formula	space group	system	theory	remark	result
orthorhombic B4 Hf1 Ni4 Zr1	Cmmm, #65	-	HSE06	-	theoretical bandgap energy 0.00 eV
tetragonal Ag3 Ba1 Ga1	I4mm, #107	-	HSE06	-	near-Fermi-level density of states (DOS, window half-width ≈ 0.2 eV) 0.402 states/eV per atom
monoclinic Bi1 Sc3 Se1 Te5	Cm, #8	+1% (100) biaxial strain	optB88-vdW	-	theoretical bandgap energy 0.69 eV
orthorhombic Pt5 Ru1	Cmmm, #65	-	PET-OMat-S (machine-learned potential)	without LO-TO splitting	highest optical phonon frequency at Γ 186 cm^-1
tetragonal Mo1 N1 Zr1	P4/nmm, #129	pressure: 16 GPa	PBEsol+DMFT	-	maximum long-time d-shell magnetic moment in the paramagnetic phase 0.096 μB; max. d-shell μ_inst 1.727 μB; mass enhancement factor 1.067
In3As2N	Cmc21	-	B3PW91	-	theoretical bandgap energy 0.59 eV
monoclinic K2 S1 Se3 Sn1 Th1	Pm, #6	-	HSE06	-	theoretical bandgap energy 1.87 eV
monoclinic Cd1 Hg1 Se1 Te3 Zn2	Cm, #8	+2% (001) biaxial strain	HSE06	-	min. optical phonon freq. at Γ (imag. as negative) 28.27 cm^-1
triclinic As8 Mg1 Sn4 Zn3	P1, #1	-	PBEsol	-	theoretical bandgap energy 0.00 eV
orthorhombic F6 N1 O2 Ru1	Cmmm, #65	pressure: 6 GPa	PBEsol+SOC	-	net spin moment 0.30 μB per atom
antiperovskite Mg3NBi	-	-	r2SCAN+SOC	-	mean atomic volume 17.0 Å³ per atom
IrPdCuGa	F-43m	+2% biaxial strain in the (001) plane	PBEsol	-	near-Fermi-level density of states (DOS, window half-width ≈ 0.2 eV) 0.348 states/eV per atom; average Fermi velocity 5.769 10⁵ m/s; E(ε) − E(0) 6.208 meV/atom; average in-plane stress (σ_xx + σ_yy)/2 (tensile > 0) 3.947 GPa